Simulation summary

crystal; space group; system; method; result
InGa3P2As2; Fmm2; -; r2SCAN meta-GGA; average volume per atom 22.8 Å³ per atom
TiTaO4 (100); I-4m2; 7.9 Å film; DFT (PBE); γ_surf 0.71 J/m2
AgO (101); P42/mmc; 8.3 Å film; DFT (PBEsol); γ_surf 0.56 J/m2
Cd3S2Te; P-3m1; (11-20) surface, 6.0 Å film; DFT (PBE); work function 4.93 eV
ScGaO3; R-3; -; SevenNet-l3i5 (machine-learned potential); average volume per atom 11.0 Å³ per atom
YB12 (001); Fm-3m; 3.7 Å film; r2SCAN meta-GGA; DOS near EF (about ±0.2 eV) 0.330 states/eV per atom
SiGe; Iba2; -; r²SCAN+rVV10; DOS near EF (about ±0.2 eV) 0.076 states/eV per atom
Sr2AgO4 (001); I4/mmm; 18.7 Å film; SevenNet-l3i5 (machine-learned potential); γ_surf 0.55 J/m2